DFT results

Rh (Fm3̄m, No. 225), (111) cleavage through a layer of interstitial H, hydrogen sheet concentration 5.33/nm², equivalent to 1 in every 3 primitive planar cells, neutral supercell, split at an interlayer distance of 2.19 Å by RPBE on rescaled r²SCAN geometries (remark: not checked against measurements; may be of another magnetic state) => change in work of separation per H solute atom vs. the undoped crystal, without surface relaxation -0.64 eV, peak cohesive stress in unrelaxed cleavage, approximated by the stress at r2SCAN's peak-stress opening 27.1 GPa, relative change in peak traction compared with the pure crystal, estimated at the r2SCAN peak opening -9.5 %
Mo (Im3̄m, No. 229), (100) cleavage through a layer of interstitial H, hydrogen sheet concentration 2.52/nm², equivalent to 1 in every 4 primitive planar cells, neutral supercell, split at an interlayer distance of 1.58 Å by RPBE on rescaled r²SCAN geometries (remark: not checked against measurements; may be of another magnetic state) => change in work of separation per H solute atom vs. the undoped crystal, without surface relaxation -1.63 eV, peak cohesive stress in unrelaxed cleavage, approximated by the stress at r2SCAN's peak-stress opening 34.7 GPa, relative change in peak traction compared with the pure crystal, estimated at the r2SCAN peak opening -6.6 %